{"compound": "K2BaTa2O7", "space_group": "I4mm", "method": "r²SCAN", "bulk modulus B [GPa]": 133}
{"compound": "AlSb2O6", "space_group": "P42/mnm", "method": "r²SCAN", "bulk modulus B [GPa]": 199}
{"compound": "α-La3Al11", "method": "PBE", "bulk modulus B [GPa]": 70}
{"compound": "ScMgB", "space_group": "P63/mmc, hexagonal", "method": "r²SCAN", "bulk modulus B [GPa]": 76}